When Cl substituting for Co at the Σ11 (113)[1-10] symmetric tilt grain boundary in fluorite CoSi2 (one solute atom per 0.94 nm²) is calculated with DFT (r2SCAN) (remark: not checked against measurements; the solute relaxes over 1 Å off that site), the segregation energy from a substitutional site in bulk CoSi2 (negative if bound) (most stable site) is -0.76 eV.